Within PET-OMAD-S (machine-learned potential), the neutral Zr self-interstitial in Zr2Cu2GeSiP2 [P-4m2] (32-atom supercell, elemental reference states) is found to have a ΔE_f of 4.66 eV. PdWP2 [P63/mmc] was studied in PET-OMat-S (machine-learned potential), where its heat of formation equals -0.37 eV per atom. A (001)-oriented surface of Ti3Ni2Si4 [C2/m] (film thickness 13.6 Å) was studied in PBEsol, where its electron work function equals 3.91 eV. A (10-10)-oriented film of MgRh2 (t ≈ 13 Å, outermost Mg atoms replaced with Cd) was studied in HSE12s, where its DOS near E_F (about ±0.2 eV) equals 0.498 states/eV per atom. Au2Zn3 [Fdd2] was studied in mBEEF, where its DOS near E_F (about ±0.2 eV) equals 0.241 states/eV per atom. A (111)-oriented surface of Ti3In [Pm-3m] (film thickness 4.7 Å) was studied in HSE06, where its calculated energy gap equals 0.00 eV. The (001) surface of Fe2Ge [I4/mmm] (11.6 Å film) was studied in r2SCAN+rVV10, where its magnetization M equals 1.76 Bohr magnetons per atom. Within WC, CoAgCu4 [P4mm] is found to have a magnetization M of 0.28 Bohr magnetons per atom. InGa2Al2P3Sb2 [C2] was studied in HSE06, where its average nearest-neighbor distance around In (CN = 4) equals 2.608 Å and its average nearest-neighbor distance around Ga (CN = 4) equals 2.490 Å. Within HSE06, KRbSn2S3 [R-3m] is found to have an electron band mass of 0.27 m_0. Within PBEsol, the (11-20) surface of HgBi2 [P-3m1] (9.0 Å film) (remark: doubtful) is found to have a DOS near E_F (about ±0.2 eV) of 0.130 states/eV per atom. Within PBEsol, CoNi2B [P1] (remark: doubtful: the cells may differ in a second way, such as a distortion that only some of them made, so their differences needn't come from the stated change) is found to have a heat of formation of -0.21 eV per atom. Within r2SCAN, the neutral Hf vacancy (next to 4 Ge) in Hf3Ge [P1] (32 atoms per supercell) is found to have a DOS near E_F (about ±0.4 eV) of 0.834 states/eV per atom. Ti2Nb3Ge3 [P6_3/mcm] was studied in HISS, where its DOS near E_F (about ±0.4 eV) equals 0.620 states/eV per atom. Mg incorporated on the Ti sublattice (8-fold site) in Ti5NiSb3 [P6_3/mcm] (1 out of 20) was studied in HSE06, where its substitution energy E_sub equals 1.53 eV. Mg incorporated on the Zn sublattice (8-fold site) in Au5AgZn4 [P4/mmm] (1 out of 16) was studied in r2SCAN, where its substitution energy E_sub equals -0.81 eV. A 2D slab of SiBiTe3 [R-3] (3-layer-thick film) was studied in MS1, where its conduction band minimum below the vacuum level equals 3.90 eV. A 2D slab of Hf3ZrSe6Te2 [Cm] (2-layer-thick film) was studied in rVV10, where its electron work function equals 5.10 eV. Bi2Te2Se [Cm] was studied in r2SCAN+D3(BJ), where its G_VRH equals 15.51 GPa, its VRH Young's modulus equals 39.33 GPa, its mixing energy relative to Bi2Te3 and Bi2Se3 in the R3m structure equals 11.54 meV atom⁻¹ and its VRH Poisson's ratio equals 0.268. Within HSE06, Zr incorporated on the Y sublattice in B2 YIn [Pm-3m] (1 out of 16) (remark: doubtful: it includes the strain energy of another functional's geometry) is found to have a substitution energy E_sub of 1.05 eV. A (10-10)-oriented surface of Hf2TiAl3 [P6_3/mmc] (film thickness 4.6 Å) was studied in r2SCAN+SOC, where its DOS near E_F (about ±0.2 eV) equals 1.105 states/eV per atom. The neutral Ba vacancy (site 2 of 3) in Ba4Bi2O [P2_1/m] (28 atoms per supercell) was studied in r2SCAN (remark: doubtful: the cell, or its vacuum, may be too small for this result), where its mean outward displacement of first-shell atoms from the defect site equals 0.145 Å and its max. displacement of host atoms equals 0.960 Å. Te incorporated on the Sb sublattice (site 2 of 4) in In5AlAs2Sb4 [P1] (1 out of 12) was studied in PBEsol, where its calculated energy gap between occupied and unoccupied states equals 0.000 eV. Within PBEsol, Rb2LiAlH6 [Fm-3m] is found to have a heat of formation of -0.29 eV per atom.